Q: What does r2SCAN with independent particles and G0W0's gap give for beta-magnesium silicide (remark: on G0W0's gap)?
A: The photovoltaic efficiency limit for an absorber thickness of 500 nm is 1.7 % and the α at λ = 1064 nm is 0.00 per μm.

Task: estimate the r2SCAN with independent particles and G0W0's gap result for CaMgGe (P4/nmm) (remark: on G0W0's gap).
Answer: photovoltaic efficiency limit for an absorber thickness of 500 nm 18.1 % and α at λ = 1064 nm 4.63 per μm

Task: estimate the r2SCAN with independent particles and G0W0's gap result for tetragonal Ca2GeMg2Si (P4mm, No. 99) (remark: on G0W0's gap).
Answer: photovoltaic efficiency limit for an absorber thickness of 500 nm 18.1 % and α at λ = 1064 nm 4.46 per μm

Q: What does r2SCAN+rVV10 with independent particles and G0W0's gap give for NaNbTe2 (P63/mmc) (remark: on G0W0's gap)?
A: The photovoltaic efficiency limit for an absorber thickness of 500 nm is 17.5 %.

Q: What does r2SCAN+rVV10 with independent particles and G0W0's gap give for NaInTe2 (I4/mcm) (remark: on G0W0's gap)?
A: The photovoltaic efficiency limit for an absorber thickness of 500 nm is 6.3 % and the α at λ = 1064 nm is 0.00 per μm.